First-principles data

According to RPBE//r²SCAN+rVV10, the reaction H(g) → H(surface) on clean rutile SnO2(110) surface with 9.3 H nm⁻² adsorbed (1.29 nm² surface cell) (remark: not checked against measurements; a rebuilt layer, which a real surface needn't reach; sensitive to the slab's thickness) has a mean ΔE_rxn from zero up to this coverage of -2.88 eV.

According to ωB97M-V/C-PCM//B3LYP-D4, the aqueous cleavage of the Si-O bond of Si(OH)3-OH by F⁻ (no further explicit waters, etchant at 1 mol/L, associative path) (remark: this method missed its lab check; with so few waters the separated reactants lie too high, so the etchant seems too reactive) has a reactant-complex free energy at 25 °C, referenced to the free reactants of -37.2 kJ/mol, a relative Gibbs energy of TS1 (Si-F formation, 25 °C, separated reactants taken as zero) of -22.0 kJ/mol, a Gibbs energy of the addition intermediate at 25 °C measured from the isolated reactants of -39.5 kJ/mol, a free energy of the second transition state (Si–O bond breaking and hydrogen transfer) with respect to the isolated reactants at 25 °C of 20.7 kJ/mol and a relative Gibbs energy of the post-reaction complex (25 °C, separated reactants as zero) of -30.2 kJ/mol.

At the r²SCAN+rVV10 level, the etch step (*O)3SiF + Cl2(g) → (*O)2SiClF + *OCl (Cl2 breaking the Si-O back bond) on α-cristobalite SiO2(101) with 4.9 single silanols per nm² (1.63 nm² cell) (remark: not checked against measurements) shows a pre-reaction adsorption energy (negative = favorable) of -0.39 eV, a reaction energy from separated reactants to product of 1.82 eV and a relative energy of the product at the best site found (separated reactants as zero) of 1.65 eV.

According to HSE06 ΔSCF on r²SCAN geometries, an In atom (with a share of the trapped electrons; neighbours O at 2.14, 2.21 and 2.25 Å; nearest metal Zn at 2.72 Å; 1.44 Å from the defect) at an O vacancy with one H 2.1 Å away (charge -1; as H on metal; the missing O was bonded to 2 In and 2 Zn; the metals nearest to the vacant site are In at 1.4 Å, Zn at 2.2 Å, Zn at 2.6 Å, Zn at 2.7 Å and In at 2.7 Å) in a-InGaZnO (In:Ga:Zn = 5:1:6) (remark: not checked against measurements; a learned potential made the glass; the structure isn't a minimum in HSE06; it may ionize in a larger cell; metals trap two of the electrons, and in HSE06 such forms are almost never as stable as charge +1; without the cell's charged background, about 0.2 eV higher per unit of positive charge) has a XPS chemical shift ΔE_b of the In 3d level relative to its mean in the defect-free film of -0.51 eV.

At the r2SCAN level, an O atom (bonded to 3 Ga; 2.92 Å from the defect) at an O vacancy with one H 3.3 Å away (charge -1; as H on metal; the missing O was bonded to 2 Ga and 1 Zn; the metals nearest to the vacant site are In at 1.5 Å, Ga at 1.8 Å, Zn at 2.1 Å, In at 3.2 Å and Ga at 3.3 Å) in a-InGaZnO (In:Ga:Zn = 1:2:1) (remark: such values missed their lab check; a learned potential made the glass; metals trap two of the electrons, and in HSE06 such forms are almost never as stable as charge +1) shows a NQCC C_Q for ¹⁷O of 6.27 MHz and an EFG asymmetry parameter η of 0.34.

According to r²SCAN on r²SCAN+rVV10 geometries, the reaction Ge-S + H2 → Ge-H + H-S of one molecule with one Ge-S bond in GeS2 in non-crystalline form (one bond selected for low E_TS, r = 2.25 Å, CN(attacked Ge) = 4 S, CN(leaving S) = 2 Ge, θ(Ge–S–Ge) = 104°) (remark: barely checked against measurements; a learned potential made the glass; other bonds change too; probably about 0.2 eV too low, to judge by coupled cluster on molecules; the highest of 2 saddles; includes a lasting rearrangement of the glass; a higher saddle may lie on the way) has an E_TS (vs. free gas + empty glass) of 0.75 eV.

At the HSE06 ΔSCF on r²SCAN+rVV10 geometries level, a surface Zr atom (bonded to 6 O, and to N of the adsorbate; 0.8 Å below the adsorbate-free surface's top heavy atom; one of 2 alike) beside intact adsorbed SiH2(NHtBu)2 on pristine (-111) facet of m-ZrO2 (at a coverage of 0.75/nm²) (remark: its lab check passed, but had no case like this; its calibration, in a metal, may not carry over; less sure for a transition metal in a compound) shows a BE(Zr 3d5/2) relative to E_vac of the surface prior to adsorption (single-line experimental calibration) of 186.70 eV.

At the DLPNO-CCSD(T)/CBS//B3LYP-D4 plus ωB97M-V/SMD solvation level, Si-Si bond cleavage in SiH2(NH2)-SiH3 by HF in aqueous solution (Si-rich SiN_x cluster model) (3 additional explicit H₂O, etchant at 1 mol L⁻¹, associative reaction path) (remark: this method missed its lab check; in ωB97M-V/SMD it lies below a neighboring minimum, so is no barrier from that side; a structure keeps a stray imaginary mode) shows a ΔG_TS2 relative to the free reactants (Si-O bond forming, T = 25 °C) of 6.3 kJ/mol.